First-principles data

DFT (LDA) run on ordered SrHf0.5Zr0.5N2(010) surface (C2/m), thickness t = 8.3 Å finished: EA = 1.9 eV